Simulation summary

TiN (100), bare, tetrakis(dimethylamido)hafnium adsorbed on a full inhibitor layer of acetylacetone (enol) (bound by Hacac → C5H7O2* + ½ H2; 3.4 per nm²), A = 1.78 nm² per cell by transition-state theory on optB88-vdW//r2SCAN+rVV10 (remark: not checked against measurements; its electronic state is in doubt; with estimated vibrations) => base-10 logarithm of the rate constant for desorption of the intact molecule in s⁻¹ at 150 °C 9.7, base-10 logarithm of the rate constant for desorption of the intact molecule in s⁻¹ at 250 °C 11.5, base-10 logarithm of the rate constant for desorption of the intact molecule in s⁻¹ at 350 °C 12.7
α-quartz silicon(IV) oxide, substitutional carbon impurity at the oxygen site (C$_{O}$), charge -1, spin 1/2, about C1 symmetry, nucleus: O with 2 Si at 1.61 to 1.66 Å, 2.77 Å from the atom with the most spin by r2SCAN on HSE06 geometries => ¹⁷O quadrupolar coupling constant C$_Q$ -4.55 MHz, spin density integrated over the atom's Voronoi cell 0.016 electrons
the gas-phase reaction Al(CH3)3 → Al(CH2)(CH3) + CH4 by CCSD(T)//PBE0-D3(BJ) (remark: the same calculation in ωB97M-V missed its lab check on main-group barriers) => activation enthalpy ΔH‡ at 298 K, one step 320.1 kJ mol⁻¹
a-InGaO (In:Ga = 1:2), O atom (neighbours Ga at 1.86 Å (which has 3 O), Ga at 1.89 Å (4 O), In at 2.20 Å (6 O); 3.07 Å from the defect) at an O vacancy (charge +1; the missing O was bonded to 4 Ga; nearest metals Ga at 1.9 Å, Ga at 2.3 Å, Ga at 2.3 Å, Ga at 2.4 Å and Ga at 3.2 Å) by HSE06 on r2SCAN geometries (remark: not checked against measurements; a learned potential made the glass; this form is never the stable one in HSE06) => ¹⁷O Fermi contact term -30.3 MHz, smallest-magnitude ¹⁷O A-tensor principal component -17.9 MHz, principal ¹⁷O HFCC (middle in magnitude) -18.3 MHz, ¹⁷O hyperfine principal value (largest in magnitude) -54.7 MHz
gas-phase dissociative electron attachment e⁻ + HfCl4(NHMe2) → HfCl3(NHMe2)⁻ + Cl by PBE0-D3(BJ)//ωB97X-D3(BJ) (remark: not checked against measurements) => thermochemical threshold at 0 K 4.43 eV
AlN(10-10) passivated with one NH$_2$ group per top-layer Al and one H atom per top-layer N, reaction N-AlMe2* + H → N-AlMe(CH2)* + H2 (hydrogen abstraction by a radical; following N-H* + AlMe3 → N-AlMe2* + CH4; the grafted Al is bonded to one N and one NH2 of the surface), in-plane supercell area of 0.93 nm² by rev-vdW-DF2//r2SCAN+rVV10 (remark: not checked against measurements) => ΔE‡ relative to the adsorbed reactants 0.04 eV, transition-state energy relative to the separated reactants -0.03 eV, reverse activation energy relative to the adsorbed products 0.40 eV, overall kinetic barrier (largest E$_{later}$ − E$_{earlier}$ over all pairs of states, counting desorption) 0.04 eV
Br-substituted a-HfO$_2$, 6.7 of the initial 6.7 OH per nm² exchanged for Br, surface area of 1.20 nm² per cell by r2SCAN+rVV10 (remark: a rebuilt layer, which a real surface needn't reach; from a provisional projection; one patch of a glass that a learned potential made) => mean Br-Hf ICOHP for added Br bonded to 2 Hf -2.94 eV, mean Br-Hf bond order (ICOBI) for added Br bonded to 2 Hf 0.51
a-InGaO (In:Ga = 1:1), In atom (bonded to 6 O at 2.10 to 2.38 Å), defect-free, melt-quenched sample 3 by LAK on r2SCAN geometries (remark: such values missed their lab check, which had only other elements; a learned potential made the glass) => C_Q(¹¹⁵In) -189 MHz
boron nitride (F-43m), substitutional cobalt impurity at the boron site (Co$_{B}$), net charge: -1, number of unpaired electrons: 3 by HSE => on-site IFC of Co (isotropic) 32.5 eV/Å²
bare Ru(0001), reaction RuCp2 → C10H9Ru* + H* (by C-H scission; RuCp2 = bis(cyclopentadienyl)ruthenium), 1.01 nm² cell by r2SCAN+rVV10 (remark: this method missed its lab check on barriers; a higher saddle may lie on the way; crowded by its periodic images; the adsorbed molecule has a nearly broken bond) => energy barrier with respect to the adsorbed state 0.63 eV
amorphous InGaZnO4 of low density (4.75 g/cm³), O atom (bonded to 1 In and 2 Zn at 1.87 to 2.04 Å), defect-free, quenched sample 5 by LAK on r2SCAN geometries (remark: such values missed their lab check; a learned potential made the glass) => ¹⁷O quadrupole coupling C_Q (eQV_zz/h) 4.87 MHz
α-aluminum(III) oxide, substitutional arsenic impurity at the oxygen site (As$_{O}$), energetically preferred configuration in each charge state by DD-r2SCAN (remark: not checked against measurements) => lowest principal value of the elastic dipole tensor for q = -1, E$_F$ = E$_{VBM}$ (positive = expansive) 25.2 eV, middle of the three eigenvalues of the elastic dipole P, charge state q = -1, Fermi level pinned at the VBM, P > 0 for expansion 40.6 eV, largest principal elastic dipole component, q = -1, Fermi level referenced to and set at the VBM (positive sign for lattice dilation) 50.3 eV
amorphous In-Ga-Zn oxide (In:Ga:Zn = 2:1:1), O atom (bonded to 2 In and 1 Ga at 1.83 to 2.18 Å), defect-free, quenched sample 4 by r2SCAN with semicore states (remark: such values missed their lab check; a learned potential made the glass) => ¹⁷O quadrupole coupling C_Q (eQV_zz/h) 3.95 MHz
Co(CO)$_2$(NO)⁻ formation through loss of neutral H$_2$O in DEA to gaseous Co(CO)$_2$(NO)(OH$_2$) by PBE0-D3(BJ)//ωB97X-D3(BJ) (remark: not checked against measurements) => thermochemical threshold at 0 K -1.24 eV
bare Ru(0001) versus methylated amorphous SiO$_2$ (a model of SiOCH), with 2.8 Si-CH$_3$ and 1.4 OH per nm², initial uptake of bis(ethylcyclopentadienyl)ruthenium after the inhibitor iodoethane (100 Pa; a full layer wherever it stays), precursor gas at 10 Pa by transition-state theory on optB88-vdW//r2SCAN+rVV10 (no better than guessing on published processes) (remark: r2SCAN+rVV10 missed its lab check on sticking probabilities; first steps on ideal surfaces, not a film's selectivity; one patch of a glass that a learned potential made; the slab may have a lower form; this approach missed its lab check on selectivity; uptake on Ru(0001) is rough; uptake on SiOCH may be too high) => log10 of the relative uptake rate on Ru(0001) versus SiOCH at 250 °C 7.0, log10 of the relative uptake rate on Ru(0001) versus SiOCH at 350 °C 5.1
CH$_3$CH$_2$CH$_2$CH* → CH$_3$CH$_2$CH$_2$C* + H* on the Al-terminated θ-CuAl$_2$(001) surface by rev-vdW-DF2 (remark: not checked against measurements) => reaction energy relative to isolated adsorbed species, without coadsorbate interactions 0.39 eV
bixbyite diindium trioxide, substitutional tungsten impurity at the indium site (W$_{In}$), In site with C2 symmetry, charge state +3 by r²SCAN => shortest W–O distance around W (×4) 1.88 Å, W–O bond-stretching force constant (4 nearest O neighbours) 16.0 eV/Å², W–O distance (5th to 6th nearest O atoms) 2.11 Å, W–O stretching force constant for the 5th to 6th nearest O atoms 2.1 eV/Å²
electron-induced ion-pair dissociation of gaseous SiH$_2$(OH$_2$) into H$_2$O⁺ and SiH$_2$⁻ by PBE0-D3(BJ)//ωB97X-D3(BJ) (remark: not checked against measurements) => thermochemical threshold at 0 K 11.81 eV
fluorite-type CoSi2 (Fm-3m), r2SCAN structure by LAK => Fermi velocity averaged over the Fermi surface 8.12 ×10⁵ m/s
NH_ads → H_ads + N_ads on the Si termination of C49-TiSi$_2$(021) (unit cell with a < c < b) by harmonic transition-state theory on r2SCAN+rVV10//rev-vdW-DF2 (remark: the same calculation in rev-vdW-DF2 missed its lab check on barriers) => log10 of the forward rate constant in s⁻¹ at 200 °C -0.4, log10 of the forward rate constant in s⁻¹ at 300 °C 2.0, log10 of the forward rate constant in s⁻¹ at 400 °C 3.6, 300 °C reverse rate constant per site at unit coverages, log10(k/s⁻¹) -0.4
4H-carborundum (P6$_3$mc), substitutional tantalum impurity at the carbon site (Ta$_{C}$), 4H structure, tantalum relaxes away from the quasi-cubic carbon site, net charge +1, 1 × 10^20 defects/cm^3, ignoring scattering by free carriers, within the RTA at 300 K by HSE06 (partly with r2SCAN force constants) + T-matrix and Boltzmann transport (remark: the same calculation in r2SCAN missed its lab check on dopants that give free carriers; the defect's scattering is probably a little low; from a small supercell, whose images affect the defect strongly) => frequency at which the cumulative κ$_L$ reaches 50% of its total 2.1 THz, phonon mean free path at 50% cumulative thermal conductivity 460 nm
(Pb, F) co-doped anatase TiO$_2$ (1 Pb_Ti + 2 F_O in 8 f.u.), lowest-energy configuration found, relaxed to zero stress, space group P-42m, parent anatase axes with a ≤ b by GGA-PBEsol (remark: the same calculation in r2SCAN+rVV10 missed its lab check) => frequency of the a-polarised soft phonon 66 cm-1, soft-mode frequency ω$_s$ in the b direction 66 cm-1, frequency of the soft mode polarized along c 102 cm-1, soft-mode fraction of the ionic dielectric tensor component ε$_{ion}$,aa 0.12, soft-mode fraction of the ionic dielectric constant along b 0.12, Δε$_{soft}$/ε$_{ion}$ along c 0.12
otherwise clean Ge(001)-2×1, reaction SiH3* → SiH2* + H* (decomposition of an adsorbed fragment; the group's H moves to a surface Ge atom that is bonded to its site, and its Si atom bonds to a surface Ge atom that is bonded to its site) at neighbouring atoms of two dimers in one row (Ge-SiH3 and Ge-H), 2.56 nm² cell by RPBE//r2SCAN+rVV10 (remark: r2SCAN+rVV10 missed its lab check on barriers; a state with two lone dangling bonds may have a lower, spin-polarized form) => E$_a$ 0.76 eV, reverse activation energy 0.26 eV
perovskite SrTiO$_3$ with 1 Ti replaced by Al and 1 O by F in a supercell of 4 formula units, lowest-energy config. found, stress σ = 0, s.g. P4 by r2SCAN+rVV10 (remark: not checked against measurements) => fraction of O character at the top of the valence band 0.98, normalised weight w_Ti at the conduction band edge 0.96